harmonic transition-state theory on r²SCAN+rVV10//rev-vdW-DF2 run on bond-breaking step NH3* → NH2* + H* on fluorine-precovered rhodium (111), 11.9 F nm⁻², 1.01 nm² cell (remark: the same calculation in rev-vdW-DF2 missed its lab check on clean surfaces' barriers; the layer rearranges into a higher form than its reference, and a lower one may exist; the slab's lower magnetic state isn't used) finished: log10 of the backward rate constant in s⁻¹ (300 °C, per site at unit coverages) = 8.8
r²SCAN+rVV10 run on clean Cu(111), I atom (in BI; bonded to B) of reacted BI3 (split into BI (on Cu) and 2 × I (on Cu)), coverage 1.14 per nm² (remark: other products may be lower) finished: bond length I-B = 2.10 Å, height above the adsorbate-free surface's top heavy atom = 3.5 Å